Computed values

H-terminated Ge(100)-(2×1) (one H per dimer atom), etch step (*Ge)2(*GeH)GeH + H2O(g) → (*Ge)2GeH(OH) + *GeH2 (H2O breaking the Ge-Ge dimer bond), in-plane cell area of 1.28 nm² by HSE06-D3(BJ)//r2SCAN+rVV10 (remark: r2SCAN+rVV10 missed its lab check on barriers) => E_a (from the adsorbed state) 1.41 eV, overall activation energy (maximum energy increase from any state to any subsequent state) 1.41 eV
amorphous SiO2 with 4.1 OH per nm², reaction O-H* + O-Ti(OEt)3* → (O)2Ti(OEt)2* + EtOH (later ligand exchange; following O-H* + Ti(OEt)4 → O-Ti(OEt)3* + EtOH; the grafted Ti is bonded to one O of the surface), 1.45 nm² cell by rev-vdW-DF2//r2SCAN+rVV10 (remark: r2SCAN+rVV10 missed its lab check on barriers; may be largely strain; one patch of a glass that a learned potential made) => activation energy E_a 0.69 eV, reverse barrier from the adsorbed products 0.51 eV, effective activation barrier E_eff (maximum height of any state above any preceding state, desorption included) 1.12 eV